gaseous PbH, name: lead monohydride | binary-encounter-Bethe (BEB) theory on G0W0 levels//ωB97X-D3(BJ) (remark: not checked against measurements; too low, as an outer core shell is left out) | electron-impact TICS at 8 eV 0.384 Å² | electron-impact TICS at 10 eV 1.12 Å² | electron-impact TICS at 12 eV 2.09 Å² | electron-impact TICS at 15 eV 3.20 Å² | electron-impact TICS at 20 eV 4.55 Å² | electron-impact TICS at 30 eV 5.77 Å²